| Formula | Case | Functional | Remark | Formation energy relative to H₂(g) [eV] | Adsorption energy difference from the bare surface (positive if weaker) [eV] |
|---|---|---|---|---|---|
| atomic H adsorbed on Ru(10-15) precovered with 3.0 tmm per nm² | 1.35 nm² cell, tmm: trimethylenemethane | r²SCAN+rVV10//rev-vdW-DF2 | the same calculation in rev-vdW-DF2 missed its lab check on clean surfaces; the search may have missed a lower arrangement of the layer | -0.54 | 0.22 |